First-principles data

With DFT-r2SCAN, we obtain for Gd3YNi4Sb4 [P-43m] (at 12 GPa) an average volume per atom of 19 Å3/atom. Calculations on ordered In0.25Al0.75N [P3m1] (-1.2% uniaxial strain along [0001]) with DFT-PBEsol yield a cell parameter a of 3.217 angstrom, a c of 10.34 angstrom, a D_calc of 4.515 g/cm³, a mean nearest-neighbour distance of 1.907 angstrom, a smallest first-neighbour distance of aluminum of 1.866 angstrom and a longest Al–neighbour distance in the first coordination sphere of 1.937 angstrom. With DFT-PBEsol, we obtain for a freestanding sheet of MoReS4 (+1% uniaxial strain along a shortest lattice vector, other dimensions held) a mean nearest-neighbour distance of 2.377 angstrom, a thickness excluding van der Waals radii of 3.272 angstrom, a smallest first-neighbour distance of rhenium of 2.359 angstrom and a longest Re–neighbour distance in the first coordination sphere of 2.396 angstrom. With PBE+D3(BJ), we obtain for Al2NP [R3m] an elastic stiffness constant C44 of 51.48 GPa.